Simulation summary

compound  space group  theory  calculated E_g^dir [eV]  bandgap calculated with spin–orbit coupling (SOC) [eV]
CaPdGeO5  C2/c  HSE06  1.84  1.75